Simulation summary

We ran r2SCAN+D3(BJ) on MoWNb2S4Se4 in Pmm2 and found that its mean distance from W to its 6 nearest neighbours is 2.528 Å.